| Compound | Space group | System | Theory | Remark | Result | experiment |
|---|---|---|---|---|---|---|
| Al5V (10-10) | P6_322 | 4.2 Å film | hybrid DFT (HSE06) | - | density of states within about 0.2 eV of the Fermi energy 0.345 states/eV per atom; largest local spin magnetic moment μ_spin 2.552 Bohr magnetons | - |
| RhTeBr | P3m1 | sheet, 1 layer | HSE06+D3(BJ) | - | computed electronic band gap 2.5 eV | - |
| AgCuNiSn | Ama2 | (010) surface, 13.4 Å film | TASK | - | density of states within about 0.2 eV of the Fermi energy 0.433 states/eV per atom | - |
| CeIn5Ir | P4/mmm | indium-site tin (12-fold site), 1 in 20 | PBEsol+SOC | - | density of states within about 0.4 eV of the Fermi energy 1.067 states/eV per atom; total magnetic moment per cell 2.743 Bohr magnetons; largest local spin magnetic moment μ_spin 0.513 Bohr magnetons; maximum absolute local orbital moment 0.362 Bohr magnetons | - |
| PbS2Sn | R-3m | tin-site indium, 1 in 7 | hybrid DFT (HSE06) | - | computed maximum gap around the Fermi energy 0.398 eV; computed energy separation between the highest filled and lowest empty states 0.000 eV | undoped PbS2Sn (Pnma): optical gap 1.05 eV |
| MgNiN | P42/mmc | Sn substituting for Mg, 1 in 8 | DFT (r2SCAN) | doubtful: it includes the strain energy of another functional's geometry | substitution energy E_sub 2.9 eV | - |
| C3Mo2NbW3 | P3m1 | niobium-site vanadium, 1 in 4 | DFT (PBEsol) | - | substitution energy E_sub 0.1 eV | - |
| CsMgTe2Tl | C2/m | - | hybrid DFT (HSE06) | - | formation energy per atom -0.9 eV/atom | - |
| Cu7Zn2 | P-62m | neutral zinc-on-copper antisite defect (13-fold site), 27-atom cell, Zn-rich | DFT (PBEsol) | - | defect formation energy -0.1 eV | - |
| CuHfSc2 | P4/mmm | - | r2SCAN+SOC | - | density of states within about 0.2 eV of the Fermi energy 1.008 states/eV per atom; average Fermi velocity 2.618 10⁵ m/s | - |
| CoCu2Sc3 | Cmmm | - | MACE-MPA-0 (machine-learned potential) | - | bulk elastic modulus 92 GPa | - |
| FeSb3Zr5 | P6_3/mcm | antimony-site tin, 1 in 12 | DFT (r2SCAN) | doubtful | substitution energy E_sub 0.4 eV | - |
| ordered Cu2Zn0.5Cd0.5AlTe4 | Amm2 | - | DFT-LDA | doubtful: it includes the strain energy of another functional's geometry | formation energy per atom -0.1 eV/atom | - |
| Au3Ga4La2Zn | P-4m2 | neutral lanthanum-site vacancy, 30-atom cell | HSE12 | - | density of states within about 0.4 eV of the Fermi energy 0.354 states/eV per atom | - |
| LaPt4CuGa2 | R-3m | (11-20) surface, 4.2 Å film | DFT (r2SCAN) | - | work function φ 4.6 eV | - |
| ordered Mg0.5Hg0.5O | C2/c | - | DFT (PBEsol) | - | volume per atom 13 A^3/atom | - |
| Co12Nb2TaTi | R3m | - | DFT (r2SCAN) | - | lattice parameter a 5.072 angstrom; c-axis lattice parameter 24.85 angstrom | - |
| MgPd5Zn2 | I4/mmm | (100) surface, 4.1 Å film | hybrid DFT (HSE06) | - | computed electronic band gap 0.0 eV | - |
| BaMgAg | I4/mmm | (100) surface, 11.8 Å film | hybrid DFT (HSE06) | - | work function φ 2.8 eV | - |
| CoAg2Cu | R3m | (11-20) surface, 8.1 Å film | hybrid DFT (HSE06) | - | total magnetic moment per atom 0.5 μ_B/atom | - |
| Al2As4Ba2Mg (0 1 0) | C2/m | 8.1 Å film | DFT-LDA | - | computed Eg (direct) 0.178 eV | - |
| AlAuCu2S4 | I-42m | neutral aluminum-site vacancy, 32-atom cell, from the pure elements | PET-OMAD-S (machine-learned potential) | - | defect formation energy 4.2 eV | - |
| Cu2SnTe3 | Cm | Au substituting for Cu, 1 in 10 | hybrid DFT (HSE06) | doubtful: it includes the strain energy of another functional's geometry | substitution energy E_sub 0.4 eV | - |
| La4Ni3PdZn2 | Cm | - | hybrid DFT (HSE06) | - | density of states within about 0.4 eV of the Fermi energy 0.557 states/eV per atom; excess enthalpy over a mechanical mixture of Immm La2Ni2Zn and Immm La2Pd2Zn 3.074 meV per atom | - |
| MgLaPd2 | R-3m | (10-10) surface, 7.8 Å film | optB88-vdW | - | density of states within about 0.2 eV of the Fermi energy 0.484 states/eV per atom | - |
| AgCu8 | R-3 | - | DFT (PBEsol) | - | bulk elastic modulus 160 GPa | - |
| Hf2MoZn2 (1 0 0) | Cmmm | 3.6 Å film | PET-MAD-S 1.6 (machine-learned potential) | - | surface energy 2.0 J m⁻² | - |
| AsLu12PS8 | Amm2 | - | DFT (PBEsol) | - | density of states within about 0.4 eV of the Fermi energy 0.505 states/eV per atom | - |
| pyrite-type palladium pernitride (0 0 1) | - | 4.8 Å film | mBEEF | - | E_vac − E_CBM 4.1 eV | - |
| AlCoNb (0 0 1) | Pnma | 10.9 Å film | DFT (r2SCAN) | - | density of states within about 0.2 eV of the Fermi energy 0.702 states/eV per atom | - |
| Ge2SiTi6 | P31m | neutral silicon-site vacancy, 54-atom cell, from the pure elements | PET-MAD-S 1.6 (machine-learned potential) | - | defect formation energy 2.7 eV | - |
| CdZn2O3 | Cc | (010) surface, 15.1 Å film | hybrid DFT (HSE06) | - | computed electronic band gap 1.9 eV | - |